{"formula": "V3SnO8", "sg": "P2, No. 3", "case": "+2.25% (100) biaxial strain", "xc": "MGGAC", "computed band gap [eV]": 0.00}
{"formula": "MgNi2", "sg": "Pnma", "xc": "HISS", "computed band gap [eV]": 0.00}
{"formula": "MgSnAs2", "sg": "Cm", "xc": "PBEsol+D3(BJ)", "computed band gap [eV]": 0.00}
{"formula": "PtAlNi", "sg": "P3m1, No. 156", "xc": "PBEsol+DMFT", "computed band gap [eV]": 0.00}
{"formula": "ScAl2CNO", "sg": "R-3m, No. 166", "xc": "HSE06", "computed band gap [eV]": 1.10}
{"formula": "RbMnSb", "sg": "P4/nmm, No. 129", "xc": "BEEF-vdW", "computed band gap [eV]": 0.85}
{"formula": "MgMnCl6", "sg": "P312, No. 149", "xc": "TASK", "computed band gap [eV]": 0.83}
{"formula": "La2Ag2AlInGa4", "sg": "Pmm2, No. 25", "xc": "PBEsol", "computed band gap [eV]": 0.00}
{"formula": "C5H4I2OS2", "sg": "C2/c, No. 15", "xc": "HSE06+D3(BJ)", "computed band gap [eV]": 2.96}
{"formula": "Ag2SiO3", "sg": "P2_12_12_1, No. 19", "case": "-1.6% [010] uniaxial strain", "xc": "r2SCAN", "computed band gap [eV]": 0.94}
{"formula": "Cd4SSe2Te", "sg": "P-4m2, No. 115", "case": "+1% [001] uniaxial strain", "xc": "HSE06", "computed band gap [eV]": 1.32}
{"formula": "Dy3Ag3Si2Ge", "sg": "P-62m, No. 189", "xc": "PBEsol+U", "computed band gap [eV]": 0.00}
{"formula": "KU2Te6", "sg": "Immm, No. 71", "xc": "HSE06", "computed band gap [eV]": 0.00}
{"formula": "InAlO3", "sg": "R3c, No. 161", "case": "(10-10) in-plane biaxial strain of -3%, no out-of-plane cell relaxation", "xc": "HSEsol", "computed band gap [eV]": 4.25}
{"formula": "RbYbSe2", "sg": "R-3m", "case": "+1% biaxial strain in the (0001) plane", "xc": "CAM-B3LYP", "remark": "4f levels left out", "computed band gap [eV]": 5.72}
{"formula": "C12H16CdN2S8", "sg": "C2/m, No. 12", "xc": "LDA", "computed band gap [eV]": 1.26}
{"formula": "ZnMn2TiO6", "sg": "R3, No. 146", "case": "-0.75% (0001) biaxial strain", "xc": "revPBE0", "computed band gap [eV]": 3.43}
{"formula": "Sr2GeTe4", "sg": "P2_1/m, No. 11", "xc": "DD-r2SCANH", "computed band gap [eV]": 1.21}
{"formula": "InGa2Al3N6", "sg": "P3m1, No. 156", "xc": "GW (G0W0@PBE)", "computed band gap [eV]": 2.33}
{"formula": "Ti3MoRu3Co", "sg": "P4mm, No. 99", "case": "+1% (100) biaxial strain", "xc": "HSEsol", "computed band gap [eV]": 0.00}
{"formula": "C4H12I6O4Ta2", "sg": "P-1, No. 2", "xc": "LDA", "computed band gap [eV]": 1.49}
{"formula": "TaNbSe", "sg": "P4mm", "case": "P4mm order with 54% unlike pairs", "xc": "r2SCAN+D3(BJ)", "computed band gap [eV]": 0.00}
{"formula": "NbV3O10", "sg": "P1, No. 1", "case": "external pressure of 6 GPa", "xc": "DD-PBE0", "computed band gap [eV]": 2.63}
{"formula": "Zr5PtFe4", "sg": "P4/mmm, No. 123", "case": "alternating spin-up and spin-down (110) planes", "xc": "r2SCAN", "computed band gap [eV]": 0.00}